Calculations on a Sb substitutional on Ca in CaCu₂O₃ [Pmmn, No. 59] (substituted fraction x = 1/8) with PBEsol yield a N(E) within ~0.4 eV of E_F of 0.304 states/eV per atom.